DFT results

TM gives a neutral Ga-on-Ge antisite defect (Ga_Ge) in GaPt6Ge [#121] (32-atom cell) a density of states N(E) averaged over approximately EF ± 0.4 eV of 0.503 states/eV per atom.
DD-PBE0 gives a neutral Br vacancy (V_Br) in Cu2TeBr6 [#148] (36-atom cell) a calculated maximum bandgap in the neighbourhood of the Fermi energy of 1.299 eV, a calculated HOMO-LUMO energy gap ΔEHL of 1.299 eV, a total spin moment ms of the cell of 1 μB and a largest on-site spin moment of 0.409 μB.
PET-OMAD-S (machine-learned potential) predicts that Cd2MgHg3Zn2S8 [C2] has an average volume per atom of 23 Å3/atom.
DFT (r2SCAN) predicts that the (11-20) surface plane of NiAs-type titanium(II) selenide (5.0 Å film) has an electron work function of 3.9 eV.
N12-SX predicts that HgCd5Te6 [#1] has a calculated maximum bandgap in the neighbourhood of the Fermi energy of 1.107 eV and a calculated HOMO-LUMO energy gap ΔEHL of 1.107 eV.
DFT (r2SCAN) gives the (010) surface plane of BiRhCa [#62] (9.3 Å film) a surface formation energy of 0.8 J/m2.
optB88-vdW predicts that the (001) surface plane of SnCdK2S4 [#121] (10.1 Å film) (remark: doubtful: it includes the strain energy of another functional's geometry) has a surface formation energy of 0.9 J/m2.
DFT (r2SCAN) gives Zr4Zn2In5 [P2/m] a bulk elastic modulus of 98 GPa.
PET-MAD-S 1.6 (machine-learned potential) predicts that Sc4B7C [#25] (middle pair) has a defect pairing energy (negative when pairing is favourable) of 0.292 eV.
DFT (PBEsol) predicts that the (110) surface plane of CuAuPt4 [#123] (9.8 Å film) has a surface formation energy of 2.0 J/m2.
vdW-DF2 predicts that a Sb-on-P substitution (Sb_P) (8-fold site) in Rh4Y2MgP3 [#21] (1 in 9) (remark: doubtful: it includes the strain energy of another functional's geometry) has a substitutional energy of 0.7 eV.
DFT (r2SCAN) predicts that Ga3BN2P2 [P3m1] has a density of states N(E) averaged over approximately EF ± 0.2 eV of 0.049 states/eV per atom.
r²SCAN+D3(BJ) predicts that Bi3Se3O [P63/m] (remark: doubtful) has a density of states N(E) averaged over approximately EF ± 0.4 eV of 0.303 states/eV per atom.
r²SCAN+rVV10 predicts that the (110) surface plane of W3Fe [#225] (8.7 Å film) has an electron work function of 4.9 eV.
SCAN+rVV10 gives RbCsH2Br2Cl2 [#5] a ΔHf of -1.4 eV per atom.
DFT (r2SCAN) gives a Fe-on-Ni substitution (Fe_Ni) (11-fold site) in HfNi6Ge4 [#187] (1 in 18) a density of states N(E) averaged over approximately EF ± 0.4 eV of 0.499 states/eV per atom.
DFT (r2SCAN) gives a thin (110)-oriented layer of AlCoFe4 (about 8 Å thick, with In for the outermost Al) a density of states N(E) averaged over approximately EF ± 0.2 eV of 0.559 states/eV per atom, a spin polarization P close to the Fermi level of -36.04 % and a largest on-site spin moment of 2.983 μB.
DFT (PBEsol) gives CuUSb2 [#129] a calculated energy band gap of 0.0 eV.
r²SCAN+SOC predicts that Rh3Si [I4/mcm] has an average volume per atom of 13 Å3/atom.
DFT (r2SCAN) gives a neutral Sn vacancy (V_Sn) (site 1 of 3) in Sn5TeSe5 [#2] (33-atom cell, from the pure elements) an E_f of 0.3 eV.
DFT (PBEsol) predicts that N substituting for C (next to 6 Zr) in HfZr3Al2C2 [P3m1] (1 in 8) has a density of states N(E) averaged over approximately EF ± 0.4 eV of 0.361 states/eV per atom.
HSE12 gives the (100) surface plane of Al5CuNi2Ti2 [#127] (17.4 Å film) (remark: doubtful: it includes the strain energy of another functional's geometry) a surface formation energy of 2.1 J/m2.
DFT (r2SCAN) gives an Ag-on-Fe substitution (Ag_Fe) in α′-FeCo (1 in 16) a density of states N(E) averaged over approximately EF ± 0.4 eV of 0.318 states/eV per atom, a spin polarization P close to the Fermi level of -12.66 %, a total spin moment ms of the cell of 72.41 μB and a largest on-site spin moment of 3.082 μB.
r²SCAN+D4+SOC gives a neutral S vacancy (V_S) (site 3 of 3) in Zn6S5Se [#21] (24-atom cell, from the pure elements) (remark: doubtful: it includes the strain energy of another functional's geometry) an E_f of 4.3 eV.
r²SCAN+D4 predicts that InBi2Te4 [R-3m] has an average volume per atom of 34 Å3/atom.
N12-SX predicts that Ga4Al4P7As [P1] has a calculated maximum bandgap in the neighbourhood of the Fermi energy of 2.293 eV and a calculated HOMO-LUMO energy gap ΔEHL of 2.293 eV.
PET-OMat-S (machine-learned potential) predicts that Ir3Nb [#194] has a ΔHf of -0.6 eV per atom.
DFT (r2SCAN) gives a neutral C-on-Ga antisite defect (C_Ga) (next to 6 Ga and 6 Mo) in Ga2Mo3VC2 [#156] (32-atom cell) a mean radial shift ⟨Δr⟩ of the defect's first neighbours (negative if inward) of -0.026 Å and a largest atomic shift in the host crystal of 0.101 Å.
DFT-LDA gives a sheet of BiSbSe3 [Pmn21] (1 layer) (remark: doubtful: it includes the strain energy of another functional's geometry) a ΔHf of -0.2 eV per atom.
DFT (PBEsol) gives the (100) surface plane of AgNaN2O4 [#43] (9.6 Å film) a calculated energy band gap of 2.1 eV.
hybrid DFT (HSE06) gives IrTi2Zr [#40] (remark: doubtful: it includes the strain energy of another functional's geometry) a mixing enthalpy with respect to Pm-3n Ti3Ir and Pm-3n Zr3Ir of 51.98 meV atom⁻¹.
hybrid DFT (HSE06) gives the (110) surface plane of RuHf2 [#123] (4.5 Å film) (remark: doubtful: it includes the strain energy of another functional's geometry) a surface formation energy of 2.0 J/m2.